Computed values

K₃Sc₃Se₂STe₃ [Cm, #8], -0.8% uniaxial strain along [100] by GGA-PBEsol -> energy relative to the unstrained cell 0.332 meV/atom, uniaxial stress, positive in tension -0.482 GPa
Ir₆Cu₃MgZn₂ [Cmm2, #35] by GGA-PBEsol (remark: doubtful: it relaxed to a cell whose proportions differ from the given one's by over 8%) -> bulk modulus 199 GPa